DFT results

At the HSE06 on r2SCAN geometries level, an O atom (bonded to 1 In and 2 Zn; 2.81 Å from the defect) at an O vacancy (charge 0; the missing O was bonded to 2 Ga and 1 Zn; nearest metals Ga at 1.7 Å, Ga at 1.8 Å, Zn at 1.9 Å, Zn at 2.9 Å and Zn at 3.6 Å) in amorphous InGaZnO4 of low density (5.24 g/cm³) (remark: such values missed their lab check; a learned potential made the glass) shows a C_Q(¹⁷O) of 5.19 MHz.